DFT results

At the ωB97M-V/SMD//B3LYP-D4 level, the fourth transition state in the aqueous cleavage of the Si-Si bond of SiH3-SiH3 (a cluster model of silicon) by F⁻ (4 further explicit waters, etchant at 1 mol/L, associative path; at this point: H transfer) shows an IAO charge on the central Si atom of 1.05 e and an IAO partial charge of the leaving silicon atom of -0.08 e.
According to ωB97M-V/SMD//B3LYP-D4, the third intermediate in the aqueous cleavage of the Si-Si bond of SiF3-Si(SiH3)2GeH3 (a cluster model of SiGe) by HF2⁻ (3 further explicit waters, etchant at 1 mol/L, associative path; at this point: with the bond broken and a new group on the center) has an IAO charge on the central Si atom of 2.10 e and an IAO partial charge of the leaving silicon atom of -0.42 e.
At the ωB97M-V/SMD//B3LYP-D4 level, the second intermediate in the aqueous cleavage of the Si-H bond of Si(CH3)3-H (a cluster model of hydrogen-rich SiC or SiCO) by F⁻ (3 further explicit waters, etchant at 1 mol/L, associative path; at this point: with the bond broken and a new group on the center) shows an IAO charge on the central Si atom of 1.65 e, an IAO partial charge of the leaving hydrogen atom of -0.58 e and a bond order (Wiberg) of the new Si–F linkage of 0.58.
According to ωB97M-V/SMD//B3LYP-D4, the third transition state in the aqueous cleavage of the Si-Sb bond of SiH2(OH)-SbH2 (a cluster model of antimony-doped silicon) by water (helped by NH3) (3 further explicit waters, etchant at 1 mol/L, associative path; at this point: H transfer) has an IAO charge on the central Si atom of 1.35 e and an IAO partial charge of the leaving antimony atom of -0.20 e.
At the ωB97M-V/SMD//B3LYP-D4 level, intermediate 2 of the HF2⁻-induced Si-Si bond cleavage of Si(OH)3-SiH(SiH3)2, a cluster model of silicon, in water (3 further explicit waters, etchant at 1 mol/L, associative path; at this point: with the bond broken and a new group on the center) shows an IAO charge on the central Si atom of 1.99 e, an IAO partial charge of the leaving silicon atom of -0.45 e and a bond order (Wiberg) of the new Si–F linkage of 0.62.
According to ωB97M-V/SMD//B3LYP-D4, the solvated second intermediate (INT2) in F⁻ cleavage of the Si-Ge bond of cluster Si(GeH3)(OH)2-GeH3 (SiGe model) in aqueous solution (6 further explicit waters, etchant at 1 mol/L, associative path; at this point: with the bond broken and a new group on the center) has an IAO charge on the central Si atom of 1.60 e, an IAO partial charge of the leaving germanium atom of -0.35 e and a bond order (Wiberg) of the new Si–F linkage of 0.61.
At the ωB97M-V/SMD//B3LYP-D4 level, the third intermediate in the aqueous cleavage of the Si-Si bond of SiH2(OH)-SiH3 (a cluster model of silicon) by HF2⁻ with NH4⁺ (3 further explicit waters, etchant at 1 mol/L, its parts already together, associative path; at this point: with the bond broken and a new group on the center) shows an IAO charge on the central Si atom of 1.45 e and an IAO partial charge of the leaving silicon atom of -0.23 e.
According to ωB97M-V/SMD//B3LYP-D4, TS3 of OH⁻ attack on the Si-Si bond of the silicon cluster model Si(SiH3)F2-SiH3 in aqueous solution (no further explicit waters, etchant at 1 mol/L, associative path; at this point: H transfer) has an IAO charge on the central Si atom of 1.63 e and an IAO partial charge of the leaving silicon atom of -0.14 e.
According to ωB97M-V/SMD//B3LYP-D4, the third transition state in the aqueous cleavage of the Si-P bond of Si(OH)3-PH2 (a cluster model of phosphorus-doped silicon) by water (3 further explicit waters, in pure water, associative path; at this point: H transfer) has an IAO charge on the central Si atom of 1.95 e and an IAO partial charge of the leaving phosphorus atom of -0.67 e.
According to ωB97M-V/SMD//B3LYP-D4, the third intermediate in the aqueous cleavage of the Si-Ge bond of SiH2(GeH3)-GeH3 (a cluster model of SiGe) by F⁻ with NH4⁺ (3 further explicit waters, etchant at 1 mol/L, its parts already together, associative path; at this point: with the bond broken and a new group on the center) has an IAO charge on the central Si atom of 0.93 e and an IAO partial charge of the leaving germanium atom of -0.41 e.
According to ωB97M-V/SMD//B3LYP-D4, the third intermediate in the aqueous cleavage of the Si-Sb bond of SiF3-SbH2 (a cluster model of antimony-doped silicon) by OH⁻ (3 further explicit waters, etchant at 1 mol/L, associative path; at this point: with the bond broken and a new group on the center) has an IAO charge on the central Si atom of 2.06 e, an IAO partial charge of the leaving antimony atom of -0.56 e and a bond order (Wiberg) of the new Si–O linkage of 1.01.
According to ωB97M-V/SMD//B3LYP-D4, the third intermediate in the aqueous cleavage of the Si-Si bond of SiF3-SiH2OH (a cluster model of silicon) by HF2⁻ (3 further explicit waters, etchant at 1 mol/L, associative path; at this point: with the bond broken and a new group on the center) has an IAO charge on the central Si atom of 2.10 e and an IAO partial charge of the leaving silicon atom of 0.13 e.
According to ωB97M-V/SMD//B3LYP-D4, the third transition state in the aqueous cleavage of the Si-Si bond of SiF2-Si on an edge of a ten-atom cage cut from silicon and capped with H, as on a (100) face (a cluster model of silicon) by OH⁻ with N(CH3)4⁺ (3 further explicit waters, etchant at 1 mol/L, its parts already together, associative path; at this point: H transfer) has an IAO charge on the central Si atom of 1.64 e and an IAO partial charge of the leaving silicon atom of -0.26 e.
According to ωB97M-V/SMD//B3LYP-D4, the second transition state in the aqueous cleavage of the Si-Si bond of Si(OH)2-Si on an edge of a ten-atom cage cut from silicon and capped with H, as on a (100) face (a cluster model of silicon) by acid hydrolysis with H3O⁺ (3 further explicit waters, etchant at 1 mol/L, direct path with no adduct; at this point: 2 H transfers) has an IAO charge on the central Si atom of 1.57 e and an IAO partial charge of the leaving silicon atom of -0.29 e.
At the ωB97M-V/SMD//B3LYP-D4 level, the fifth transition state in the aqueous cleavage of the Si-Si bond of SiHF2-SiH3 (a cluster model of silicon) by NH2O⁻ (3 further explicit waters, etchant at 1 mol/L, associative path; at this point: H transfer) shows an IAO charge on the central Si atom of 1.72 e and an IAO partial charge of the leaving silicon atom of -0.06 e.
According to ωB97M-V/SMD//B3LYP-D4, the second transition state in the aqueous cleavage of the Si-Ge bond of Si(OH)-Ge at a corner of a ten-atom cage cut from silicon and capped with H, as on a (111) face, with Si elsewhere (a cluster model of SiGe) by OH⁻ (3 further explicit waters, etchant at 1 mol/L, direct path with no adduct; at this point: H transfer) has an IAO charge on the central Si atom of 1.10 e and an IAO partial charge of the leaving germanium atom of -0.16 e.